DFT results

amorphous In-Ga-Zn oxide (In:Ga:Zn = 4:1:1), In atom (neighbours O at 2.10, 2.14, 2.18, 2.21 and 2.23 Å; H at 2.05 Å; nearest metal In at 3.21 Å; 2.05 Å from the defect) at an O vacancy holding two H (charge +2; as one H on metal and a hydroxyl; the missing O was bonded to 3 In and 1 Ga; nearest metals In at 2.2 Å, In at 2.2 Å, In at 2.3 Å, Ga at 2.4 Å and In at 3.1 Å); LAK on r2SCAN geometries (remark: such values missed their lab check, which had only other elements; a learned potential made the glass); C_Q(¹¹⁵In) -110 MHz; EFG tensor asymmetry 0.80
Zn and Mo co-doped wurtzite AlN (6.25% and 2.08% of cation sites, respectively), stress-free, one quasi-random Al44Zn3MoN48 cell; DFT (LDA) (remark: not checked against measurements); a 3.105 Å; unit-cell parameter c 4.959 Å
adsorbed BF3 on a fluorinated α-Al2O3 (0001) surface carrying 15.3 bridging F atoms per nm², coverage 0.73 per nm², intact; r2SCAN+rVV10; minimum non-bonding separation of adsorbate B from surface F 3.04 Å; largest Δr(B–F) upon adsorption 0.002 Å
clean NiAl(110) surface, surface Ni atom (bonded to 6 Al and 4 Ni, and to W of the adsorbate; 0.2 Å below the adsorbate-free surface's top heavy atom) beside intact adsorbed WCl5, coverage 1.08 per nm²; r2SCAN on r2SCAN+rVV10 geometries; atoms-in-molecules (AIM) charge on Ni in the ground state -2.06 e; Ni local magnetic moment (spin part, ground state) 0.11 μB
diamond cubic Si, nearest-neighbor Ge_Si–H_i pair, charge 0, spin 1/2, about C3v symmetry, nucleus: Si with 4 Si at 2.33 to 2.36 Å, 3.52 Å from the atom with the most spin, mean of 3 alike; DFT-HSE06 (remark: this charge is never the stable one; probably depends on the cell's size; rough, as it's sensitive to the k-mesh; the isotropic part lacks core polarization); smallest-magnitude principal value of the ²⁹Si hyperfine tensor -8.42 MHz; middle principal silicon-29 HFC value by magnitude -9.84 MHz; ²⁹Si A-tensor eigenvalue of greatest magnitude -10.7 MHz
α-cristobalite SiO2(101) surface with 4.9 single silanol groups/nm², reaction O-H* + BMe3 → O-BMe2* + CH4 (first ligand exchange), 1.63 nm² cell; r2SCAN+rVV10; vacuum-referenced highest occupied level of the reacted slab once any volatile product has desorbed -7.44 eV; vacuum-referenced LUMO level of the slab after the step and desorption of any gaseous product -1.46 eV; difference in surface-normal dipole per cell, reacted surface without any gaseous product minus the step's starting surface (positive towards the vacuum) 0.11 e Å
N(CH3)3(ads) on Al3Sc(111) with Al/Sc termination; rev-vdW-DF2 (remark: this method missed its lab check on binding energies); harmonic-oscillator adsorption free energy at 10 Pa, 200 °C 0.24 eV; harmonic-oscillator adsorption free energy at 10 Pa, 300 °C 0.49 eV; harmonic-oscillator adsorption free energy at 10 Pa, 400 °C 0.73 eV
pseudomorphic Pt on bare θ-TaN(0001), ending in Ta; DFT-PBEsol (remark: the same calculation in r2SCAN+rVV10 missed its lab check on wetting); wetting energy per atom for monolayer 1 (relative to unstrained bulk metal, negative if wetting is favorable) -1.44 eV; ΔE_f (ML 2) per atom vs. unstrained bulk metal 0.19 eV; ΔE_f (ML 3) per atom vs. unstrained bulk metal 0.31 eV; Δγ for the first monolayer, bulk-metal reference -3.11 J m⁻²
BN (space group F-43m), interstitial H next to interstitial H, in its lowest form at each charge; DFT-HSE06 (remark: not checked against measurements); formation energy relative to the unstrained crystal at -1.5% hydrostatic volume strain, defect charge 0 286 meV; formation energy relative to the unstrained crystal at +1.5% hydrostatic volume strain, defect charge 0 -280 meV; ΔE_f at -2% biaxial strain in the (001) plane, lowest-energy defect orientation, q = 0 587 meV; ΔE_f at +2% biaxial strain in the (001) plane, lowest-energy defect orientation, q = 0 -581 meV; formation enthalpy change of the defect in charge state 0 with uniaxial loading along [110] to -1% strain, preferred orientation 87 meV; formation enthalpy change of the defect in charge state 0 with uniaxial loading along [110] to +1% strain, preferred orientation -213 meV
F in place of one Mo atom in the top plane of the stepped Mo(321) surface, F relaxes off the site; RPBE on rescaled rev-vdW-DF2 geometries (remark: the same calculation in rev-vdW-DF2 missed its lab check on pure metals; metastable, as the impurity lies lower away from the site); energy to replace one molybdenum atom with fluorine, referred to gaseous HF less half a molecule of H2 and to solid molybdenum -1.05 eV; segregation energy ΔE_seg referenced to a like site 4.0 Å beneath the surface (negative values favour this site) -5.10 eV
CsCl-type NiAl(110) / about 10 Å of melt-quenched Ti3SiN4 / CsCl-type NiAl(110) junction, the lowest in energy of 3 small samples, listed from the bottom up, close-packed rows parallel; LDA + Landauer transport (remark: the same calculation in r2SCAN missed its lab check on sharp joins of pure metals; a learned potential made the glass; its magnetic state is unsure); specific resistance of the spin-up channel 9.75 fΩ m²; spin-down areal resistance 9.75 fΩ m²
amorphous WO3 with 4.1 × 10¹⁴ OH/cm² (model of W native oxide), reaction O-H* + Ru(tmm)(CO)3 → O-Ru(CO)3(tmm·H)* (Ru(tmm)(CO)3 = tricarbonyl(trimethylenemethane)ruthenium) at a full inhibitor layer of trimethoxy(propyl)silane (bound by Si(nPr)(OMe)3 + H* → SiC5H13O2* + CH4O; 2.0 per nm²), less one molecule per cell,, 1.46 nm² cell, gas at 10 Pa; transition-state theory on r2SCAN+rVV10 (remark: not checked against measurements; an unconfirmed saddle; one patch of a glass that a learned potential made; the product can fall back, so it assumes a further step that takes 1 s; with estimated vibrations); log₁₀ of the net reaction rate per surface site (s⁻¹) at 150 °C, side reactions ignored -7.8; log₁₀ of the net reaction rate per surface site (s⁻¹) at 250 °C, side reactions ignored -9.0; log₁₀ of the net reaction rate per surface site (s⁻¹) at 350 °C, side reactions ignored -9.8
rock-salt TiN, C_i defect, in the lowest form on its migration path; DFT-r2SCAN (remark: not checked against measurements); defect relaxation volume 11.3 Å³
surface reaction IrF(ads) + H(ads) → Ir(ads) + HF(ads) on Si-terminated IrSi(011) (b < a < c setting); RPBE//rev-vdW-DF2 (remark: the saddle is only one stage's, and another may be higher; DFT didn't follow the whole path); ΔE‡ from the separately adsorbed reactants 0.78 eV
WP2 (space group Cmc21); rev-vdW-DF2; nearest-neighbor P-P distance 2.172 Å; shortest phosphorus-tungsten distance 2.492 Å; nearest-neighbor W-W distance 3.181 Å
4H-SiC, Rh_Si defect, in its lowest form at each charge; DD-r2SCAN (remark: not checked against measurements); donor level (+1/0) above E_v 1.70 eV; pressure coefficient of the (+1/0) charge transition level with respect to the valence band edge 6 meV/GPa; ∂(E_CBM − ε(+1/0))/∂P -3 meV/GPa
HfTe3 (space group P21/m), r2SCAN structure, axes b < a < c; r2SCAN + Boltzmann transport with a constant mean free path (remark: this method missed its lab check; without dispersion, so weakly bound layers or chains may lie too far apart; so anisotropic that a polycrystal's value can lie far from the mean; numerically unsure, as it hardly conducts in one direction); ordinary R_H at 295 K (low-field limit, directional average, negative if electron-like) -15.6 ×10⁻¹⁰ m³/C
H_i in a-In-Zn-O (In:Zn = 1:2), 156-atom sample no. 1, Fermi level at the conduction band minimum, against ½H2; HSE06 (relaxed in HSE06) (remark: a learned potential made the glass; not checked against measurements; includes a lasting rearrangement of the glass); formation energy of the charge -1 defect at its most stable site as an OH group with two electrons trapped alongside 0.60 eV
gaseous [Mo(NH2)4]2; PBE0-D3(BJ); d_min(Mo-N), central atom to ligand 1.940 Å; maximum Mo-N distance between the central atom and its ligands 2.117 Å; central Mo atomic charge from intrinsic atomic orbitals 1.23 e; Bader charge of the central Mo atom 1.95 e; interatomic distance between the two central atoms 2.476 Å
gaseous tin tetrafluoride (SnF4), Sn atom (bonded to 4 F), isolated molecule; HSE06 ΔSCF on r2SCAN+rVV10 geometries; core-level Sn 3d5/2 binding-energy shift (relative to Sn bonded to 4 C in gaseous SnMe4) 5.03 eV
an isolated pair of neutral Zn and La atoms, lowest electronic state found, relative to the separate atoms; scalar-relativistic r2SCAN (remark: not checked against measurements; r2SCAN's free La atom has a configuration that isn't the lowest in CCSD(T)); energy relative to the separated atoms at R = 1 Å 170.1 eV; energy relative to the separated atoms at R = 1.1 Å 109.5 eV; energy relative to the separated atoms at R = 1.2 Å 72.44 eV; energy relative to the separated atoms at R = 1.3 Å 48.68 eV; energy relative to the separated atoms at R = 1.4 Å 32.92 eV; energy relative to the separated atoms at R = 1.5 Å 22.34 eV
carbon–tantalum neutral-atom pair in isolation, lowest electronic state found, classical scattering by the repulsive part of the potential, by centre-of-mass energy; scalar-relativistic CCSD(T) (remark: not checked against measurements); cross section for momentum transfer at an energy of 100 eV 2.58 Å²; cross section for momentum transfer at an energy of 300 eV 1.56 Å²; cross section for momentum transfer at an energy of 1000 eV 0.781 Å²; cross section for momentum transfer at an energy of 3000 eV 0.366 Å²
amorphous In-Ga-Zn-O (In:Ga:Zn = 2:1:1), O atom (bonded to 3 In and 1 Zn; 3.28 Å from the defect) at an O vacancy (charge +2; the missing O was bonded to 2 In and 1 Zn; nearest metals In at 2.5 Å, In at 2.5 Å, Zn at 2.6 Å, Ga at 2.7 Å and Ga at 3.4 Å); DFT-r2SCAN (remark: such values missed their lab check; a learned potential made the glass); C_Q(¹⁷O) 2.20 MHz; EFG tensor asymmetry 0.63
aqueous deprotonation reaction [Al(C6H6O7)(H2O)3]⁺ → [Al(C6H5O7)(H2O)3] + H⁺, ligand, in any protonation state: citrate; ωB97M-V/SMD//B3LYP-D4 with 12 explicit outer waters plus a DLPNO-CCSD(T) correction found without them (remark: the same calculation in ωB97M-V/SMD missed its lab check; the method's mean absolute error on like measurements is 1.9 log units); pK_a at 25 °C 3.7
gaseous BMe2F, name: fluorodimethylborane; r2SCAN-D4//ωB97X-D3(BJ) (remark: this method's mean absolute error is over its lab check's limit); vertical ionisation energy (VIE) 10.77 eV
Ga0.75Sc0.25N (wurtzite, compensated vacancies, cation sites 4.17% vacant, N sites 4.17% vacant), stress-free, one quasi-random Ga34Sc12N46 cell; DFT-HSE06 (remark: not checked against measurements); piezoelectric coupling coefficient k_t^2 2.2 %
bare Cu(111) slab, SiH2I2 adsorbed on a full inhibitor layer of butanethiol (bound by BuSH → C4H9S* + ½ H2; 6.1 per nm²), less one molecule per cell,, 1.48 nm² cell; r2SCAN+rVV10; shortest iodine–copper distance, from the molecule to the surface 3.66 Å; elevation of the precursor's Si above the highest non-hydrogen atom of the undisturbed layer -1.3 Å; Q_Bader(adsorbate) -0.01 e
the gas-phase dissociation Rh(acac)(C2H4) → Rh(C2H4) + acac, acac: acetylacetonato; ωB97M-V//ωB97X-D3(BJ) (remark: not checked against measurements); bond dissociation energy at 0 K 3.37 eV
Ta(CH3C(CH2)(CH3)N) adsorbed on Al-terminated Al3Ta(110); rev-vdW-DF2; shortest bond from adsorbate Ta to surface Ta 2.62 Å; closest Ta(ads)–Al(surf) contact 2.73 Å; closest C(ads)–Al(surf) contact 2.03 Å; closest N(ads)–Al(surf) contact 1.97 Å; C–C bond length in the adsorbate 1.54 Å; adsorbate Ta–N bond length 1.90 Å
chlorinated monoclinic HfO2(-111) surface with 2.3 terminal and 6.9 bridging Cl atoms per nm², bis(ethylcyclopentadienyl)ruthenium adsorbed, 1.31 nm² cell; r2SCAN+rVV10 (remark: not checked against measurements; includes the strain of a crowded layer); molecular E_ads, negative for exothermic adsorption -0.72 eV
gas-phase dissociation BF3(py)⁻ → BF3⁻ + pyridine, py: pyridine; ωB97M-V//ωB97X-D3(BJ) (remark: not checked against measurements); energy change on dissociation at 0 K 2.52 eV
amorphous SiO2 (OH/Si = 1/6, modeled as Si36O75H6), reaction Si-OH + HF → Si-F + H2O of one molecule with one Si-OH bond, at one 1.62 Å bond picked for a low transition state, with the attacked Si bonded to 4 O, and the leaving O to 1 H and 1 Si at an angle of 118° to the bond; r2SCAN on r2SCAN+rVV10 geometries (remark: barely checked against measurements; the glass is a bond-switching model; probably about 0.2 eV too low, to judge by coupled cluster on molecules; the highest of 2 saddles); relative TS energy ΔE_TS (w.r.t. the gas-phase reactant and guest-free glass) 0.44 eV; reaction barrier measured from the molecule's most stable state beside the bond 0.93 eV